First-principles data

transition-state theory on r2SCAN+rVV10 (no better than guessing on published processes) gives the initial uptake of HfCl4 after the inhibitor trimethylamine (100 Pa; a layer with a one-molecule gap in each cell wherever it stays) on bare Ru(0001) vs. a-HfO₂ (6.7 OH/nm²) (precursor at 10 Pa) (remark: this method missed its lab check on sticking probabilities; first steps on ideal surfaces, not a film's selectivity; one patch of a glass that a learned potential made; this approach missed its lab check on selectivity; uptake on HfO2 may be too high; uptake on Ru(0001) may be too high) a decadic logarithm of the uptake rate ratio r(Ru(0001))/r(HfO₂) at 150 °C of 0.0, a decadic logarithm of the uptake rate ratio r(Ru(0001))/r(HfO₂) at 250 °C of 0.0 and a decadic logarithm of the uptake rate ratio r(Ru(0001))/r(HfO₂) at 350 °C of 0.0.